{"formula": "TaSbO5", "sg": "No. 6", "case": "neutral V_O center (next to 2 Sb and 1 Ta), 28 atoms per supercell", "xc": "LDA", "avg. 1NN radial relaxation around the defect (+ outward, − inward) [angstrom]": -0.007, "max. displacement of host atoms [angstrom]": 0.243}
{"formula": "zinc aluminate spinel", "sg": "No. 227", "case": "neutral Al_Zn center, 28 atoms per supercell", "xc": "LDA", "avg. 1NN radial relaxation around the defect (+ outward, − inward) [angstrom]": -0.113, "max. displacement of host atoms [angstrom]": 0.118}
{"formula": "TiNbSi4", "sg": "No. 38", "case": "neutral V_Si center (site 2 of 4), 30 atoms per supercell", "xc": "r2SCAN", "avg. 1NN radial relaxation around the defect (+ outward, − inward) [angstrom]": -0.056, "max. displacement of host atoms [angstrom]": 0.270}
{"formula": "In2PAs", "sg": "No. 122", "case": "neutral P_As center, 32 atoms per supercell", "xc": "PBEsol", "avg. 1NN radial relaxation around the defect (+ outward, − inward) [angstrom]": -0.060, "max. displacement of host atoms [angstrom]": 0.061}
{"formula": "HfZrTiN3", "sg": "No. 156", "case": "neutral Zr_Ti center, 24 atoms per supercell", "xc": "PBEsol", "avg. 1NN radial relaxation around the defect (+ outward, − inward) [angstrom]": 0.054, "max. displacement of host atoms [angstrom]": 0.060}
{"formula": "CaHfIrZn", "sg": "No. 216", "case": "neutral Ir_Zn center, 32 atoms per supercell", "xc": "PBEsol", "avg. 1NN radial relaxation around the defect (+ outward, − inward) [angstrom]": -0.039, "max. displacement of host atoms [angstrom]": 0.099}
{"formula": "B5N3As2", "sg": "No. 160", "case": "neutral B_As center (site 2 of 2), 40 atoms per supercell", "xc": "PBEsol", "avg. 1NN radial relaxation around the defect (+ outward, − inward) [angstrom]": -0.244, "max. displacement of host atoms [angstrom]": 0.251}
{"formula": "ZrTi3O8", "sg": "C222", "case": "neutral O vacancy (site 1 of 3), 36-atom cell", "xc": "PBEsol", "avg. 1NN radial relaxation around the defect (+ outward, − inward) [angstrom]": 0.149, "max. displacement of host atoms [angstrom]": 0.185}